Calculated properties

Calculations on orthorhombic NiAgF4 in Cmmm with vdW-DF-C09 yield a heat of formation of -1.51 eV per atom.
With MACE-MPA-0 (machine-learned potential), we obtain for rhombohedral Ga5B2P4Sb3 in R3m a heat of formation of -0.10 eV per atom.
Calculations on trigonal NbW2Se2Te4 in P3m1 with rVV10 yield a heat of formation of -0.24 eV per atom.
With SCAN, we obtain for tetragonal PbMgS2 in I-42d (remark: doubtful: it includes the strain energy of another functional's geometry) a heat of formation of -1.00 eV per atom.